DFT results

## Zr2HfSe6 (space group R-3, rhombohedral), 2D form, 1L nanosheet
r2SCAN+D3(BJ) results
mean NN distance: 2.676 angstrom
out-of-plane distance between the outermost atoms: 3.125 angstrom
a: 6.552 angstrom